Calculated properties

crystal & space group & functional & remark & result \\
\hline
LaSe (100) [Fm-3m] grown on MgGeAs2 (001) [I-42d] & - & r2SCAN+rVV10 & - & shortest distance across 2.91 Å; interface dipole -2.75 eV \\
In0.125Al0.5Ga0.375As–In0.3125Ga0.6875As0.4375P0.5625 heterointerface grown on In0.375Al0.625As(001) & - & HSE06 + spin-orbit coupling & - & electron barrier from the first layer into the second -0.287 eV; hole barrier from the first layer into the second -0.0997 eV; calculated first layer's gap 1.55 eV; calculated second layer's gap 1.16 eV \\
CaZn2P2 & P-3m1 & DFT-HSE06 & - & complexity factor of the holes in HSE06 1.2; hole mass in HSE06, in the lightest direction 0.36 mₑ; hole mass in HSE06, in the heaviest direction 0.66 mₑ; least vertical distance from the holes' band to the next, near its edge, in HSE06 0.03 eV; assured complexity factor of the holes in HSE06 1.2; assured density-of-states mass of the holes in HSE06 0.49 mₑ \\
Ti5Si3 (0001) [P63/mcm]/Cu3PSe4 (010) [Pmn21] & - & r2SCAN+rVV10 with HSE06 band edges & this method failed a lab check: a barrier's change between two metals on one substrate & electron barrier 0.694 eV; hole barrier 0.378 eV \\